According to PBEsol, Ruddlesden-Popper Sr3Ti2O7 ((001) film at -0.5% biaxial strain, space group I4/mmm, the ideal Ruddlesden-Popper cell's axes a ≤ b) (remark: the same calculation in r2SCAN+rVV10 missed its lab check; r2SCAN+rVV10 missed a lab check of how strain shifts anatase's soft mode) has a soft-mode fraction of the ionic dielectric constant along a of 0.22 and a Δε_soft/ε_ion along b of 0.22.
According to r²SCAN+rVV10, anatase-type TiO2 with Ge occupying 5 of the Ti sites in 8 formula units (one quasi-random cell, stress-free, space group P2, the ideal anatase cell's axes a ≤ b) (remark: this method missed its lab check) has a soft-mode fraction of the ionic dielectric constant along a of 0.28 and a Δε_soft/ε_ion along b of 0.28.